{"formula": "AcVO₄", "sg": "P2₁/c", "xc": "DFT (r2SCAN)", "r2SCAN-BTE κ_l ∥ a at 600 K [W m-1 K-1]": 1.26, "b-axis κ_l at T = 600 K obtained by solving the BTE with the r²SCAN functional [W m-1 K-1]": 1.14, "c-axis lattice thermal conductivity at 600 K from the Boltzmann transport equation with r2SCAN [W m-1 K-1]": 1.21, "phonon mean free path at 50% cumulative lattice thermal conductivity at 600 K (BTE, r2SCAN) [nm]": 5.6, "isotropic average of the lattice thermal conductivity tensor at 600 K without isotopic disorder (phonon Boltzmann equation, r2SCAN meta-GGA) [W m-1 K-1]": 1.20, "four-phonon contribution to the total scattering rate of heat-carrying phonons at 600 K (BTE, r2SCAN) [%]": 17.0}